Calculated properties

We ran r2SCAN+rVV10 on Ga(CH3)3/In₀.₅Ga₀.₅As(110) (clean surface) (molecularly adsorbed at 0.69 per nm²) (remark: this method missed its lab check; the alloy is an ordered stand-in; at best metastable, as a reacted form is lower in r2SCAN+rVV10) and found that its adsorption energy (negative if bound) is -1.06 eV.
We ran r2SCAN+rVV10 on polar o-Hf₀.₅Zr₀.₅O₂ with 3.12% of the cations replaced by Mn and 1.56% of the O sites left vacant as compensation (fully relaxed, one Zr₁₆Hf₁₅MnO₆₃ special quasirandom structure (SQS), single-domain, x_1 along the long axis and x_3 along P, with P referenced to fluorite) (remark: not checked against measurements) and found that its stress-form piezoelectric constant (e33) is -1.35 C/m², its stress-form piezoelectric constant (e31) is -1.41 C/m², its stress-form piezoelectric constant (e32) is -1.60 C/m², its stress-form piezoelectric constant (e15) is -0.21 C/m² and its stress-form piezoelectric constant (e24) is 0.66 C/m².
When the gas-phase dissociative electron attachment e⁻ + AlH2(vinyl) → AlH(vinyl)⁻ + H is calculated with PBE0-D3(BJ)//ωB97X-D3(BJ) (remark: not checked against measurements), the thermochemical threshold E_th(0 K) is 2.43 eV.
When monoclinic (P21/c) ZrO2 with Gd on 6.25% of the cation sites, Si on 3.12% of the cation sites and compensating vacancies on 1.56% of the O sites (stress-free, one quasi-random Zr29Gd2SiO63 cell) is calculated with LDA (remark: not checked against measurements), the smallest pseudocubic lattice constant is 5.112 Å, the intermediate-length cell edge in the pseudocubic setting is 5.173 Å and the length of the longest pseudocubic cell edge is 5.285 Å.
When HfCl4 adsorbed on a full inhibitor layer of 1,2-ethanedithiol (bound by ethanedithiol + NH2* → C2H5S2* + NH3; 3.4 per nm²), less one molecule per cell, on amorphous Si₃N₄ surface with 4.3 NH₂ nm⁻² and 4.3 NH nm⁻² (supercell area 1.16 nm², p_gas = 10 Pa) is calculated with transition-state theory on optB88-vdW//r2SCAN+rVV10 (remark: not checked against measurements; one patch of a glass that a learned potential made; the reference layer relaxed to a lower form; the slab has a lower form; with estimated vibrations), the log10 of the equilibrium fractional coverage by the intact molecule at 250 °C, ignoring reactions is -2.0.
When bis(ethylcyclopentadienyl)ruthenium adsorbed on a full inhibitor layer of (dimethylamino)trimethylsilane (bound by SiMe3(NMe2) + H* → SiC3H9* + C2H7N; 2.5 per nm²) on amorphous RuO₂ film on Ru(0001) bearing 3.8 OH/nm² (model of the native oxide on Ru) (in-plane cell area 1.57 nm²) is calculated with r2SCAN+rVV10 (remark: one patch of a glass that a learned potential made), the shortest distance from the molecule's C to an inhibitor's H is 2.72 Å, the precursor Ru height above the top non-hydrogen atom of the undisturbed layer is 2.3 Å and the net Bader charge of the adsorbed molecule is 0.11 e.
We ran RPBE//r2SCAN+rVV10 on Mo(110) slab, initially bare, with F surface coverage of 21.5 atoms per square nanometre (0.84 nm² slab cell) (remark: a rebuilt layer, which a real surface needn't reach; r2SCAN+rVV10 missed its lab check on level shifts) and found that its φ is 6.05 eV and its ΔWF vs. unmodified surface is 1.67 eV.
When one Xe atom in amorphous SiOCN with 11 at.% H (Si₄₀O₄₀N₁₈C₁₀H₁₄ model) (most stable location in one simulation box, center-to-nearest-atom distance in undisturbed glass: 2.84 Å, shortest contact: Xe···H 2.87 Å) is calculated with rev-vdW-DF2 on r2SCAN+rVV10 geometries (remark: not checked against measurements; the glass is a bond-switching model), the solution energy (relative to the free gas, negative if bound) is -0.34 eV.
We ran rev-vdW-DF2 on a 5-atom aluminum cluster supported on hydroxylated α-Al₂O₃(0001) bearing 15.3 bridging OH per square nanometre (most stable structure located, not reacted with the substrate) (remark: the same calculation in r2SCAN+rVV10 missed its lab check; may include a change of the surface itself; rests on an intact structure that is metastable against reacting with the surface) and found that its energy to remove one atom from the cluster as an isolated adatom is 1.87 eV.
We ran r2SCAN+rVV10//rev-vdW-DF2 on TiCl₃* dissociation into TiCl₂* and Cl* on Si-terminated C54 TiSi₂(111) with 13.2 Si adatoms per nm² (slab cell with a surface area of 1.36 nm²) (remark: this method puts whole depositions too far uphill; the surface itself rearranges; an adsorbed state may be short-lived; the search may have missed a lower arrangement of the layer) and found that its reaction energy with each species adsorbed separately is -0.41 eV.
When an adsorbed antimony cluster of 6 atoms on clean GaN(101̄0) (prior to any reaction with the substrate) is calculated with PBEsol (remark: the same calculation in r2SCAN+rVV10 missed its lab check; a larger cell may hold a lower, longer shape; the flat form isn't level), the energy of the heaped or upright form less the flat-lying form is -0.58 eV.
We ran HSE06 on a vacancy–H defect pair (V_{O}–Hᵢ) in m-zirconia (charge -2, spin 1/2, on the O site with 4 Zr at a mean 2.21 Å, about C1 symmetry, nucleus: Zr with 1 H at 1.98 Å and 6 O at 2.12 to 2.31 Å, 3.28 Å from the atom with the most spin) and found that its Voronoi spin population of the atom is 0.140 electrons, its s-orbital spin population in the atom's PAW sphere is 0.010 electrons, its PAW-sphere p spin population of the atom is 0.001 electrons, its d-projected spin magnetization within the atom's PAW sphere is 0.082 electrons and its atomic f spin population ρ_f (PAW sphere) is 0.001 electrons.
When the etch step (*O)3SiH + HF(g) + H2O(g) → (*O)3SiF + H2(g) + H2O(g) (HF replacing H, with H2O as the proton's relay) on hydroxylated α-cristobalite SiO₂(101) (4.9 OH/nm², single silanols) (A_cell = 1.63 nm²) is calculated with r2SCAN+rVV10, the vacuum-aligned HOMO level of the starting slab is -8.08 eV, the vacuum-aligned LUMO level of the starting slab is -1.38 eV and the outward dipole moment of the cell at the TS relative to the unreacted surface is 0.13 e Å.
When InCl₂(NiPr₂) → InCl(NiPr₂) + Cl (gas phase) is calculated with B2GP-PLYP-D3(BJ)//ωB97X-D3(BJ) (remark: not checked against measurements), the dissociation energy at 0 K is 3.73 eV.
When the reaction Ir(cod)(Cp)* + O* → Ir(cyclo[CCH2CH2CHCHCH2CH2CH])(Cp)* + OH* on Ir(111) (cod: 1,5-cyclooctadiene) is calculated with RPBE//rev-vdW-DF2 (remark: this method puts whole depositions too far uphill), the reaction energy with each species adsorbed separately is -1.22 eV.
When a surface Si atom (bonded to 3 Si, and to O of the adsorbate; 0.4 Å below the adsorbate-free surface's top heavy atom) beside intact adsorbed hexafluoroacetylacetone (enol) on bare Si(100), with buckled dimers (p(2×2)) (coverage 0.85 per nm²) is calculated with r2SCAN+rVV10, the min. Si-Si bond distance is 2.35 Å, the length of the longest silicon–silicon bond is 2.37 Å and the r(Si_surf–O_ads) is 1.70 Å.